HSE06 on r2SCAN geometries run on a-Ga-Zn-O (cation ratio Ga:Zn = 1:1), O atom (bonded to 1 Ga and 3 Zn at 1.85 to 2.08 Å), defect-free, quenched sample 8 (remark: such values missed their lab check; a learned potential made the glass) finished: electric quadrupole coupling constant C_Q of the O-17 nucleus = -3.33 MHz
HSE06 on r2SCAN geometries run on amorphous Ga-Zn oxide (Ga:Zn = 5:1), O atom (bonded to 2 Ga and 1 Zn; 3.20 Å from the defect) at an O vacancy (charge 0; the missing O was bonded to 1 Ga and 2 Zn; nearest metals Ga at 1.5 Å, Zn at 1.6 Å, Zn at 2.5 Å, Ga at 3.2 Å and Ga at 3.5 Å) (remark: such values missed their lab check; a learned potential made the glass) finished: electric quadrupole coupling constant C_Q of the O-17 nucleus = 5.94 MHz
LAK on r2SCAN geometries run on In-Ga-Zn oxide (amorphous, 10:1:1 metal atomic ratio), O atom (bonded to 2 In and 1 Ga; 2.85 Å from the defect) at interstitial H (charge -1; as a hydroxyl; nearest metals In at 2.7 Å, In at 2.8 Å, In at 2.8 Å, In at 3.0 Å and In at 3.0 Å) (remark: such values missed their lab check; a learned potential made the glass; metals trap two of the electrons, and in HSE06 such forms are almost never as stable as charge +1; includes a lasting rearrangement of the glass) finished: electric quadrupole coupling constant C_Q of the O-17 nucleus = 4.69 MHz
r2SCAN run on amorphous In-Ga-Zn oxide (In:Ga:Zn = 4:1:1), O atom (bonded to 2 In and 1 Ga; 3.51 Å from the defect) at interstitial H (charge +1; as a hydroxyl; nearest metals Zn at 2.4 Å, Ga at 2.5 Å, In at 2.6 Å, In at 2.8 Å and In at 2.9 Å) (remark: such values missed their lab check; a learned potential made the glass) finished: electric quadrupole coupling constant C_Q of the O-17 nucleus = 4.57 MHz, η (EFG) = 0.30
r2SCAN run on a-In-Ga-O (cation ratio In:Ga = 2:1), O atom (of a hydroxyl; neighbours In at 2.20 Å (which has 6 O), In at 2.20 Å (7 O), In at 2.48 Å (6 O); H at 0.989 Å; 0.99 Å from the defect) at interstitial H (charge +1; as a hydroxyl; nearest metals In at 2.5 Å, In at 2.6 Å, Ga at 2.6 Å, In at 3.0 Å and In at 3.3 Å) (remark: such values missed their lab check; a learned potential made the glass) finished: electric quadrupole coupling constant C_Q of the O-17 nucleus = -5.07 MHz, η (EFG) = 0.53
HSE06 on r2SCAN geometries run on a-In-Zn-O (cation ratio In:Zn = 1:5), O atom (bonded to 4 Zn; 2.98 Å from the defect) at an O vacancy holding one H (charge -1; as H on metal; the missing O was bonded to 2 In and 1 Zn; nearest metals In at 1.7 Å, Zn at 1.8 Å, In at 2.6 Å, Zn at 2.8 Å and In at 3.0 Å) (remark: such values missed their lab check; a learned potential made the glass; it may ionize in a larger cell; metals trap two of the electrons, and in HSE06 such forms are almost never as stable as charge +1) finished: electric quadrupole coupling constant C_Q of the O-17 nucleus = 2.75 MHz
r2SCAN run on amorphous Ga₂O₃ (a-Ga₂O₃), O atom (bonded to 3 Ga at 1.85 to 1.91 Å), defect-free, quenched sample 5 (remark: such values missed their lab check; a learned potential made the glass) finished: electric quadrupole coupling constant C_Q of the O-17 nucleus = 5.13 MHz, η (EFG) = 0.43
HSE06 on r2SCAN geometries run on amorphous In-Zn oxide (In:Zn = 1:1), O atom (bonded to 4 In; 3.31 Å from the defect) at interstitial H (charge +1; as a hydroxyl; nearest metals In at 2.6 Å, In at 2.6 Å, In at 2.8 Å, Zn at 2.9 Å and Zn at 3.1 Å) (remark: such values missed their lab check; a learned potential made the glass) finished: electric quadrupole coupling constant C_Q of the O-17 nucleus = 2.63 MHz